[PBEsol] Al₂Ni(100) surface (No. 12), 19.2 Å film: surface energy = 1.2 J/m^2